IrPd2Rh in C2/m, monoclinic, uniaxial strain ∥ [001]: -3%
functional: DFT (PBEsol)
d_max from Pd to its first coordination shell: 2.753 angstrom
average lateral strain: 0.990 %

Ni2Pd in Immm, orthorhombic, uniaxial strain ∥ [001]: -0.75%
functional: DFT (PBE)
d_max from Pd to its first coordination shell: 2.652 angstrom

Pd3Rb2Se4 in Fddd, orthorhombic, uniaxial strain ∥ [010]: +1%
functional: DFT (r2SCAN)
d_max from Pd to its first coordination shell: 2.479 angstrom

Au2InPdSn4 in P2/m, monoclinic, (001) biaxial strain, ε = +1.5%
functional: DFT (r2SCAN)
d_max from Pd to its first coordination shell: 2.837 angstrom
strain perpendicular to the (001) plane: -1.904 %

AuPdSn8 in C222, orthorhombic
functional: DFT (PBEsol)
d_max from Pd to its first coordination shell: 2.794 angstrom

Fe4Pt3Pd in Cmmm, +1% biaxial strain in the (010) plane
functional: DFT (PBE)
d_max from Pd to its first coordination shell: 2.750 angstrom
strain perpendicular to the (010) plane: -0.577 %

Co2Ni2PdPt3 in Pmm2, orthorhombic, (100) biaxial strain, ε = -3%
functional: DFT (PBE)
d_max from Pd to its first coordination shell: 2.737 angstrom
strain perpendicular to the (100) plane: 3.628 %

PdPtSi2 in Pmn21, orthorhombic
functional: DFT (PBEsol)
d_max from Pd to its first coordination shell: 2.894 angstrom

PdSn4 in Ccce, orthorhombic, (100) biaxial strain, ε = -0.75%
functional: DFT (PBE)
d_max from Pd to its first coordination shell: 2.841 angstrom
strain perpendicular to the (100) plane: 0.596 %

GeNi3PdSi in Pmma, orthorhombic, at 6 gigapascals
functional: DFT (PBE)
d_max from Pd to its first coordination shell: 2.778 angstrom
ΔV/V_0: -3.206 %

PdS2 in Pbca, orthorhombic, (001) biaxial strain, ε = +1%
functional: PBE+D3(BJ)
d_max from Pd to its first coordination shell: 2.360 angstrom
strain perpendicular to the (001) plane: -2.824 %

PdRuFe4 in Cmme, +2.4% biaxial strain in the (001) plane
functional: DFT (PBE)
d_max from Pd to its first coordination shell: 3.078 angstrom
strain perpendicular to the (001) plane: -1.842 %

PdPt3Si4 in Pm, monoclinic, (010) biaxial strain, ε = +2%
functional: DFT (PBEsol)
d_max from Pd to its first coordination shell: 2.924 angstrom
strain perpendicular to the (010) plane: -2.367 %

PdNiSi2 in P21, -1% biaxial strain in the (010) plane
functional: DFT (PBE)
d_max from Pd to its first coordination shell: 3.088 angstrom
strain perpendicular to the (010) plane: 1.700 %

Ge3IrPd3Pt2 in Pm, monoclinic, (010) biaxial strain, ε = +3%
functional: DFT (r2SCAN)
d_max from Pd to its first coordination shell: 3.235 angstrom
strain perpendicular to the (010) plane: -4.952 %

Ba2O3Pd in Immm, orthorhombic, (001) biaxial strain, ε = +1.5%
functional: DFT (r2SCAN)
d_max from Pd to its first coordination shell: 2.083 angstrom
strain perpendicular to the (001) plane: -0.866 %